Simulation summary

Formula & Symmetry & Case & Functional & Result & measured \\
\hline
Mg4AuSn & I422 & - & PET-OMat-S (machine-learned potential) & bulk modulus 49 GPa & - \\
LiNbO3-type ZnSnO$_3$ & R3c & (11-20)-plane biaxial strain: +2% & hybrid DFT (HSE06) & computed band gap 2.87 eV & unstrained ZnSnO3 (R3c): band gap = 3.4 eV \\